DFT results

We ran DFT-r2SCAN on SnCo₂SeS₂ [C2/m, monoclinic] and found that its mean first-shell distance ⟨R⟩ for the Co site is 2.277 angstrom.